Li6SrBi2Te in R3m, temperature: 300 by r2SCAN+rVV10 -> κ_L along c at room temperature (r2SCAN-BTE) 1.26 W m⁻¹ K⁻¹
orthorhombic SiOS in C2221 by vdW-DF-cx -> formation energy from the elements -1.6 eV/atom